- ordered Sn0.125Ge0.125Si0.75 in P-42m, No. 111, neutral Sn on the Si site (SnSi) (next to 1 Ge, 2 Si and 1 Sn), 32-atom cell, from the pure elements: DFT (LDA) (remark: doubtful: it includes the strain energy of another functional's geometry) defect formation energy 0.04 eV
- In4GaP2Sb3 in Cm, No. 8, neutral H in an interstitial position (H_i), 30-atom cell, from the pure elements: PET-MAD-S 1.6 (machine-learned potential) defect formation energy 1.22 eV
- GeSi3 in Cm, neutral Si vacancy (site 1 of 9), 36-atom cell, Ge-rich: DFT-r2SCAN (remark: doubtful: it includes the strain energy of another functional's geometry) defect formation energy 4.07 eV
- ordered Zr0.25Ti0.75Si2 in Cm, No. 8, neutral Zr on the Ti site (ZrTi) (site 1 of 2), 24-atom cell, from the pure elements: WC (remark: doubtful: it includes the strain energy of another functional's geometry) defect formation energy 0.00 eV
- SnSi4C3Ge2 in Cm, No. 8, neutral Si vacancy defect (VSi) (site 2 of 4), 30-atom cell, from the pure elements: DFT-PBE defect formation energy -0.38 eV
- body-centered tetragonal ZnO, neutral Zn vacancy defect (VZn), 32-atom cell, Zn-rich: MACE-MPA-0 (machine-learned potential) defect formation energy 4.10 eV
- ZrNb2 in Fd-3m, No. 227, neutral Nb vacancy defect (VNb), 24-atom cell, Zr-rich: MACE-MPA-0 (machine-learned potential) defect formation energy 1.93 eV
- willemite-II Si3N4 in I-43d, No. 220, neutral N vacancy defect (VN), 28-atom cell, N-rich: SevenNet-0 (machine-learned potential) defect formation energy 5.14 eV
- Si6C5Ge in P1, No. 1, neutral Si vacancy defect (VSi) (site 4 of 6), 36-atom cell, from the pure elements: DFT (LDA) (remark: doubtful: it includes the strain energy of another functional's geometry) defect formation energy 4.93 eV
- ordered Sn0.25Ge0.75 in P3m1, No. 156, neutral Ge on the Sn site (GeSn) (site 1 of 2), 32-atom cell, Sn-rich: PET-MAD-S 1.6 (machine-learned potential) defect formation energy -0.41 eV
- AlIn3P4 in P-43m, neutral Li interstitial, 32-atom cell, from the pure elements: PET-OMat-S (machine-learned potential) defect formation energy -0.58 eV
- HfO2 in P-3m1, No. 164, neutral O vacancy defect (VO), 27-atom cell, O-rich: r2SCAN+rVV10 (remark: doubtful: it includes the strain energy of another functional's geometry) defect formation energy 7.42 eV
- SnGe4SiN8 in C2/m, neutral Sn-on-Ge antisite (4-fold site), 28-atom cell, from the pure elements: DFT-PBEsol defect formation energy 0.73 eV
- KBi2 in Fd-3m, neutral Bi interstitial, 24-atom cell, Bi-rich: DFT-PBEsol (remark: doubtful: it includes the strain energy of another functional's geometry) defect formation energy 2.04 eV
- ordered Cd0.75Zn0.25S in P-42m, No. 111, neutral Cd vacancy defect (VCd) (site 2 of 2), under -0.5% of biaxial strain in the (001) plane, 32-atom cell, from the pure elements: DFT-PBEsol defect formation energy 3.91 eV
- Hf3As2S3 in P-62m, No. 189, neutral Hf vacancy defect (VHf), 24-atom cell, from the pure elements: DFT-PBE (remark: doubtful: it includes the strain energy of another functional's geometry) defect formation energy 4.65 eV